Calculated properties

According to DFT (LDA), the (100) facet of NaIO₃ (space group Pnma) (12.8 Å slab) (remark: doubtful: it includes the strain energy of another functional's geometry) has a surface energy of 0.52 J/m2. According to DFT (r2SCAN), the (112̄0) facet of NiAuSnSb (space group P3m1) (6.2 Å slab) has a surface energy of 0.88 J/m2.